r²SCAN + SOC gives K2TiSnO4 (Pmmn) a spin-orbit-induced spin splitting in the valence band of 0.00 meV, a linear-in-k valence-band spin-splitting parameter of 0.00 eV Å, a spin splitting of the conduction band of 0.00 meV and a k-linear conduction-band spin-splitting coefficient of 0.00 eV Å.
r²SCAN + SOC predicts that O₇Sn₂Zn₃ (Cmc2₁) has a spin-orbit-induced spin splitting in the valence band of 0.00 meV and a spin splitting of the conduction band of 0.00 meV.